Calculations on Pt6NbAl8 (Cm) (closely spaced impurity pair) with DFT (r2SCAN) yield a minimum distance between the two niobium atoms of 2.779 Å.